Computed values

Q: What does r2SCAN give for orthorhombic Mn2Fe7Si3(010) (Cmcm)?
A: The surface energy σ is 1.71 J/m^2.

Task: estimate the r2SCAN result for hexagonal Mo3N4(21-30) (P63/m).
Answer: surface energy σ 1.28 J/m^2

Task: estimate the r2SCAN result for triclinic IrInSi3P4(010) (P1) (remark: may be polar).
Answer: surface energy σ 1.16 J/m^2

Task: estimate the r2SCAN result for monoclinic PtIn(31-1) (C2/m).
Answer: surface energy σ 1.15 J/m^2

Q: What does r2SCAN give for the (101) surface plane of monoclinic hexaindium heptasulfide (In6S7) (P21/m)?
A: The surface energy σ is 0.30 J/m^2.

Q: What does r2SCAN give for monoclinic SnNb8O21(100) (P2/c) (another termination)?
A: The surface energy σ is 0.94 J/m^2.

Q: What does r2SCAN give for the (110) surface of Bi2WO6 (Aea2)?
A: The surface energy σ is 0.66 J/m^2.

Q: What does r2SCAN give for the (112) surface of ZrCu2Si2 (I4/mmm)?
A: The surface energy σ is 1.37 J/m^2.

Task: estimate the r²SCAN+rVV10 result for tetragonal ordered Mg0.8Cd0.2Te(120) (I-4).
Answer: surface energy σ 0.45 J/m^2

Task: estimate the r2SCAN result for orthorhombic ZnBeS2(120) (Pna21).
Answer: surface energy σ 0.56 J/m^2

Q: What does r2SCAN give for hexagonal WPd3(30-31) (P63/mmc)?
A: The surface energy σ is 1.99 J/m^2.

Task: estimate the r2SCAN result for rhombohedral ordered Sr2ZrGe0.5Si0.5O6(10-14) (R-3).
Answer: surface energy σ 1.27 J/m^2